Calculated properties

WReS4 [#187], P = 6 GPa / DFT (LDA) / electronic DOS in a window of about ±0.2 eV centered on the Fermi energy 0.548 states/eV per atom
BaAl2ZrO6 [R32], at 6 GPa / DFT-PBEsol / lowest optical phonon frequency at Γ (imaginary shown as negative) -237.4 cm⁻¹
Ge3Si3N8 [Cc] / DFT-PBE / shortest center-to-vertex distance in the N coordination polyhedron 1.729 Å / longest center-to-vertex distance in the N coordination polyhedron 1.882 Å
w-BN [P63mc] / PBE+D3(BJ) / second-order elastic constant C33 1049 GPa / second-order elastic constant C44 337.6 GPa / Hill-averaged Poisson ratio 0.118 / empirically estimated Vickers hardness 59.39 GPa / polycrystalline longitudinal elastic wave velocity vl 16.09 km/s / shear sound speed (polycrystalline) 10.59 km/s [lab value: Knoop hardness 3400 kgf/mm² (wurtzite), longitudinal speed of sound 16000 m/s (wurtzite, orientational average, inelastic X-ray scattering), transverse speed of sound 11450 m/s (wurtzite, orientational average, inelastic X-ray scattering); BN (cubic, F-43m): Poisson's ratio 0.15]
W2CoNiSi8 [#10] / PET-OMat-S (machine-learned potential) / B0 166 GPa
CuCo3 [#166] / PET-OMat-S (machine-learned potential) / volume 11.1 Å³ per atom
ordered SrHf0.5Ti0.5O3 [#123] / PET-OMat-S (machine-learned potential) / volume 13.2 Å³ per atom
NaHSeO4 [P21/c], -1.2% uniaxial strain along [001] / DFT (r2SCAN) / longest center-to-vertex distance in the O coordination polyhedron 1.647 Å / ⟨ε⊥⟩ 0.323 %
Rb2CrF6 [#225], +3% (001) biaxial strain / DFT-PBEsol / spin polarization ratio near the Fermi energy 100 % / largest local spin magnetic moment μ_spin 1.885 μ_B / strain energy Es 1.398 meV atom⁻¹ / half-trace of the in-plane stress tensor (compression negative) 0.721 GPa
MoNbSe4 [#187], +1.6% equibiaxial strain in (0001), other strain components zero / PBE+D3(BJ) / theoretical energy band gap 0.00 eV
Co2RhNiP2 [#189], P = 10 GPa / DFT-PBE / largest local spin magnetic moment μ_spin 0.177 μ_B
Sc4Ir7Co [#12], uniaxially strained by +2.4% along [001], zero transverse strain / DFT-PBE / electronic DOS in a window of about ±0.4 eV centered on the Fermi energy 0.880 states/eV per atom
Sc2Ge2Te5 [#164], -1.2% (0001) biaxial strain / hybrid DFT (HSE06) / theoretical energy band gap 0.88 eV
Ge4Se3Te [Pm] / r2SCAN+rVV10 / hole conductivity effective mass (directional harmonic mean) 0.357 m_e
AgCu7O4 [#166], uniaxially strained by -4.5% along [1-100], zero transverse strain / PET-OMat-S+D3(BJ) (machine-learned potential) / strain energy Es 11.11 meV atom⁻¹ / uniaxial normal stress (compression negative) -6.037 GPa
CoNiCu [P3m1] / MACE-MPA-0 (machine-learned potential) / lowest optical phonon frequency at Γ (imaginary shown as negative) 105.2 cm⁻¹